Simulation summary

ZrSnO4 (P-3m1), P substituting for O (next to 3 Sn), 1 in 16 / r2SCAN+rVV10 (remark: doubtful: it includes the strain energy of another functional's geometry) / ΔE$_{sub}$ 5.16 eV
willemite-II silicon nitride (I$\bar{4}$3d), C replacing N (C$_\text{N}$), 1 out of 16 / PBEsol+D3(BJ) (remark: doubtful: it includes the strain energy of another functional's geometry) / ΔE$_{sub}$ 3.87 eV
tetragonal Cu$_{2}$InGaSe$_{4}$ (I$\bar{4}$), Cd replacing Ga (Cd$_\text{Ga}$), 1 out of 4 / PBE+D3(BJ) (remark: doubtful: it includes the strain energy of another functional's geometry) / ΔE$_{sub}$ 0.50 eV
tetragonal GeFe$_{2}$O$_{4}$ (I4$_{1}$/amd), Sb replacing Ge (Sb$_\text{Ge}$), 1 out of 4 / vdW-DF2 (remark: doubtful: it includes the strain energy of another functional's geometry) / ΔE$_{sub}$ 1.70 eV
rhombohedral MgCdZn$_{2}$S$_{4}$ (R3m), In replacing Zn (In$_\text{Zn}$) (site 2 of 2), 1 out of 8 / optB88-vdW (remark: doubtful) / ΔE$_{sub}$ 1.44 eV
cubic La$_{3}$GdPt$_{4}$Bi$_{4}$ (P$\bar{4}$3m), Ga replacing Pt (Ga$_\text{Pt}$), 1 out of 8 / PBE (remark: doubtful) / ΔE$_{sub}$ 2.46 eV
LaAlSi (I41md), Zn substituting for Si, 1 in 10 / PBE (remark: doubtful: it includes the strain energy of another functional's geometry) / ΔE$_{sub}$ 0.69 eV
BeCdSn2P4 (I-4), Sb substituting for Sn (site 1 of 2), 1 in 8 / PBE / ΔE$_{sub}$ 1.27 eV
Nb2W2S5Se3 (P3m1), Bi substituting for Se (site 2 of 3), 1 in 9 / LDA (remark: doubtful: it includes the strain energy of another functional's geometry) / ΔE$_{sub}$ 1.61 eV
orthorhombic AsSbSe$_{3}$ (Pnma), Si replacing Sb (Si$_\text{Sb}$), 1 out of 8 / SevenNet-l3i5 (machine-learned potential) (remark: doubtful: it includes the strain energy of another functional's geometry) / ΔE$_{sub}$ 0.43 eV
monoclinic InGaAl₂O₆ (Cm), point defect Hg_Al (6-fold site), 1 of 6 replaced / PBE+D3(BJ) (remark: doubtful: it includes the strain energy of another functional's geometry) / ΔE$_{sub}$ 7.56 eV
monoclinic Zn$_{6}$S$_{5}$Te (Cm), Ga replacing Zn (Ga$_\text{Zn}$) (site 5 of 6), 1 out of 12 / PBE / ΔE$_{sub}$ 1.23 eV
omega-titanium, substitutional vanadium atom (11-fold site), 1 out of 36 / PET-OMat-S (machine-learned potential) / ΔE$_{sub}$ 0.30 eV
cubic HgReO$_{3}$ (Pm$\bar{3}$m), In replacing Re (In$_\text{Re}$), 1 out of 8 / PBE (remark: doubtful) / ΔE$_{sub}$ 0.00 eV
orthorhombic Sr$_{2}$Ni$_{2}$SiGe (Pmm2), Ga replacing Ge (Ga$_\text{Ge}$), 1 out of 4 / r2SCAN / ΔE$_{sub}$ 0.47 eV
monoclinic Te$_{5}$Se (P2), Bi replacing Te (Bi$_\text{Te}$) (site 3 of 3), 1 out of 20 / PBE+D3(BJ) (remark: doubtful: it includes the strain energy of another functional's geometry) / ΔE$_{sub}$ -0.12 eV